LAK on r2SCAN geometries gives a Ga atom (bonded to 4 O; 3.58 Å from the defect) at an O vacancy holding one H (charge +1; as H on metal; the missing O was bonded to 2 In and 1 Zn; nearest metals In at 2.0 Å, Zn at 2.1 Å, In at 2.1 Å, Zn at 2.9 Å and Ga at 3.6 Å) in amorphous In-Ga-Zn oxide (In:Ga:Zn = 2:1:2) (remark: such values missed their lab check; a learned potential made the glass) a C_Q(⁷¹Ga) of 21.5 MHz.
ωB97M-V/SMD//B3LYP-D4 gives the aqueous oxidation of the Si-Si bond of Si(OH)3-SiH2BH3⁻ (a cluster model of boron-doped silicon) by H2O2 (3 additional explicit water molecules, 1 M etchant, single-step oxidation) (remark: this method missed its lab check) a gas-phase ΔEel part of the activation Gibbs energy at 25 °C of -10.9 kJ/mol, a continuum solvation correction ΔΔG_solv to the free-energy barrier at 25 °C of 63.1 kJ/mol, a zero-point correction to the Gibbs free energy barrier at 25 °C of 10.7 kJ/mol, a thermal enthalpy contribution to the Gibbs free energy of activation at 25 °C of -7.6 kJ/mol and a ΔG‡ − ΔH‡ at 25 °C (entropic term, −TΔS‡) of 69.1 kJ/mol.